DFT results

According to r²SCAN+rVV10 with HSE06 band edges, P6222 TaGe2(0001) on Fm-3m CdF2(111) (remark: this method failed a lab check: a barrier's change between two metals on one substrate) has a Schottky barrier height for electrons of 0.24 eV and a Schottky barrier height for holes of 4.98 eV. In experiments on Mg on SiC (6H), the Schottky barrier for electrons is 0.33 eV ((000-1) face, n-type, C-face, as-deposited contact). At the r²SCAN with HSE06 band edges level, a Mg/3C-SiC(110) stack (remark: this method failed its lab check) shows a Schottky barrier height for electrons of 0.66 eV and a Schottky barrier height for holes of 1.56 eV. According to r²SCAN with HSE06 band edges, Rh2Si on Si(111), with segregated Sb (remark: this method failed its lab check) has a Schottky barrier height for electrons of 0.52 eV and a Schottky barrier height for holes of 0.60 eV. According to r²SCAN with HSE06 band edges, TiH2 on β-Ga2O3(010) (remark: this method failed its lab check) has a Schottky barrier height for electrons of 0.14 eV and a Schottky barrier height for holes of 4.04 eV. At the HSE06 level, Te in place of As at the interface of Pt(001) on GaAs(001) (1.56×10¹⁴ per cm²) (remark: a lone dopant may differ; an idealized interface; the same calculation in r2SCAN failed its lab check on Si and Ge) shows an n-type Schottky barrier height of 0.87 eV and a Schottky barrier height for holes of 0.48 eV. At the r²SCAN with hybrid band edges level, amorphous Hf0.8Al0.2O1.9/GaSb (remark: a learned potential made the glass; this method failed its lab check) shows a band offset CBM(Hf0.8Al0.2O1.9) − CBM(GaSb) of 2.382 eV and a band offset VBM(GaSb) − VBM(Hf0.8Al0.2O1.9) of 3.492 eV. According to r²SCAN with HSE06 band edges, a PdGe/ZnO(0001) stack (remark: this method failed its lab check) has a Schottky barrier height for electrons of 0.30 eV and a Schottky barrier height for holes of 2.20 eV. According to r²SCAN with HSE06 band edges, a Zr5Pb3/diamond(110) stack (remark: this method failed its lab check) has a Schottky barrier height for electrons of 4.07 eV and a Schottky barrier height for holes of 1.22 eV. According to r²SCAN+rVV10 with HSE06 band edges, P42/mnm IrO2(101) on R3m GeTe(11-20) (remark: this method failed a lab check: a barrier's change between two metals on one substrate) has a Schottky barrier height for electrons of 0.41 eV. According to r²SCAN with HSE06 band edges, Pd3Sn on Ge(111) (remark: this method failed its lab check) has a Schottky barrier height for electrons of 0.69 eV and a Schottky barrier height for holes of -0.04 eV. At the r²SCAN+rVV10 with HSE06 band edges level, a D022 NbGa3(001)/TiO2(112) [I4_1/amd] Schottky contact (remark: this method failed a lab check: a barrier's change between two metals on one substrate) shows a Schottky barrier height for electrons of 0.26 eV and a Schottky barrier height for holes of 3.33 eV. According to r²SCAN with HSE06 band edges, a Zr/InP(100) stack (remark: this method failed a lab check: a barrier's change between two contacts on one III–V crystal; this method failed a lab check: a barrier's change between two nitrides or other such compounds on Si or Ge) has a Schottky barrier height for electrons of 0.32 eV and a Schottky barrier height for holes of 1.02 eV. According to r²SCAN with HSE06 band edges, Be4B on ZnO(10-10) (remark: this method failed its lab check) has a Schottky barrier height for electrons of -0.35 eV and a Schottky barrier height for holes of 2.85 eV. At the r²SCAN+rVV10 with HSE06 band edges level, the MoSSe monolayer (Se side down)/AuAl2(111) interface (remark: this method failed a lab check: a barrier's change between two contacts, against spectra) shows a Schottky barrier height for electrons of 0.747 eV and a Schottky barrier height for holes of 1.201 eV. According to r²SCAN with HSE06 band edges, an YRh2/GaN(0001) stack (remark: this method failed its lab check) has a Schottky barrier height for electrons of 1.60 eV and a Schottky barrier height for holes of 1.55 eV. At the r²SCAN with HSE06 band edges level, a Tl/GaAs(110) stack (remark: this method failed a lab check: a barrier's change between two contacts on one III–V crystal; this method failed a lab check: a barrier's change between two nitrides or other such compounds on Si or Ge) shows a Schottky barrier height for electrons of 0.86 eV and a Schottky barrier height for holes of 0.37 eV.